## Ge(110) whose top-layer Ge atoms each carry one F, etch step (*Ge)GeF3 + H(g) → *Ge• + GeHF3(g) (H• breaking the last Ge-Ge back bond; once the site has reacted with 2 F2), lateral cell area of 1.36 nm²
HSE06-D3(BJ)//r²SCAN+rVV10 results
remark: this method missed its lab check on barriers; a barrierless path may exist; its electronic state is in doubt; other bonds change too; semilocal DFT tends to lower or remove radicals' barriers
energy barrier of the back reaction from the adsorbed products: 2.97 eV

## GaN(0001) surface with 3/4 ML OH and 1/4 ML H2O atop the surface Ga atoms, etch step *Ga + *OH + HF(g) + HF(g) → *Ga-F + HF(g) + H2O(g) (HF turning OH into H2O, with a second HF as the proton's relay), lateral cell area of 1.05 nm²
RPBE//r²SCAN+rVV10 results
remark: not checked against measurements; a higher saddle may lie on the way; the polar slab has an unscreened field; the saddle covers only a later part of the step; the saddle covers only part of the step; the saddle may be that of another motion; the surface is metastable, as it has a lower form
reverse activation energy from an intermediate: 0.35 eV

## clean GaAs(110) surface, etch step *GaBr + Br2(g) → *GaBr-Br + Br (on 1 As), where Br is shared with Ga (Br2 splitting its Br-Br bond; once the site has reacted with 1 Br2), periodic slab with a lateral area of 1.35 nm²
RPBE//r²SCAN+rVV10 results
remark: not checked against measurements; a barrierless path may exist; a higher saddle may lie on the way; a lower path may exist; the molecule first splits at other atoms; the saddle covers only a later part of the step; the saddle covers only part of the step
reverse barrier height: 0.28 eV

## α-quartz SiO2(10-10) with 7.6 vicinal silanols per nm², etch step (*O)3Si(OH) + HF(g) + NH3(g) → (*O)3SiF + H2O(g) + NH3(g) (HF replacing OH, with NH3 as the proton's relay), 1.31 nm² cell
RPBE//r²SCAN+rVV10 results
remark: r2SCAN+rVV10 missed its lab check on barriers; a higher saddle may lie on the way; the saddle covers only a later part of the step; the saddle covers only part of the step
energy barrier for the back reaction from the adsorbed product complex: 1.20 eV

## aminated (001) monoclinic HfO2 covered by 3.8 bridging NH2 and 3.8 bridging OH per square nanometre, etch step *Hf + *OH + HF(g) + NH3(g) → *Hf-F + H2O(g) + NH3(g) (HF turning OH into H2O, with NH3 as the proton's relay), lateral cell area of 1.06 nm²
HSE06-D3(BJ)//r²SCAN+rVV10 results
remark: not checked against measurements; other bonds change too; the barrier may be largely the molecule's release from another site; the path doesn't form the gaseous product; the surface is metastable, as it has a lower form
energy barrier of the back reaction from the adsorbed products: 0.65 eV

## a regular Si-O bond near the interface of SiO2 on the polar faces of 4H-SiC, 0.1 Å into the amorphous SiO2 from interface 1, the Si face, (0001), of 4H-SiC against SiO2, total charge 0, reaction: Si-O + H2O → Si-OH + H-O
r²SCAN+rVV10 results
remark: one path at one site in one model; the bonds that change differ from those named; the climb out of an intermediate well exceeds this barrier; more than one step, with one saddle converged; not checked against measurements
reverse reaction barrier: 0.17 eV

## clean In0.5Ga0.5As(110) surface, etch step *AsH2 + *AsH → *As + AsH3(g) (AsH3 forming from AsH2 and a neighbouring AsH; once the site has reacted with 3 HCl), periodic slab with a lateral area of 1.46 nm²
HSE06-D3(BJ)//r²SCAN+rVV10 results
remark: not checked against measurements; a higher saddle may lie on the way; the alloy is an ordered stand-in; the initial surface may have a lower form; the product's form varies between like surfaces; the saddle covers only a later part of the step; the saddle covers only part of the step
energy barrier for the back reaction from the adsorbed product complex: 0.63 eV

## a Si dangling bond (backed by three O) near the interface of SiO2 on Si0.5Ge0.5(001) strained to Si, 3.6 Å into the amorphous SiO2 from interface 2, total charge 0, reaction: Si-Cl + H2O → Si-OH + HCl
r²SCAN+rVV10 results
remark: one path at one site in one model; not checked against measurements
reverse reaction barrier: 1.31 eV

## a Si dangling bond (backed by three O) near the interface of SiO2 on Si(001) (model 2), 2.6 Å into the amorphous SiO2 from interface 1, total charge 0, reaction: Si• + H2O → Si-OH + H
r²SCAN+rVV10 results
remark: one path at one site in one model; the bonds that change differ from those named; the products have a lower arrangement; not checked against measurements
reverse reaction barrier: 0.83 eV

## normal Si-O bond near the interface of a-HfO2 on a-SiO2, 1.3 Å into the amorphous SiO2 from interface 1, total charge 0, reaction: among the atoms of Si-O + HCl, a step that breaks Cl-H and forms O-H and Si-Cl
r2SCAN results
remark: one path at one site in one model; a more direct path may be much lower; the climb out of an intermediate well exceeds this barrier; more than one step, with one saddle converged; not checked against measurements
reverse reaction barrier: 0.18 eV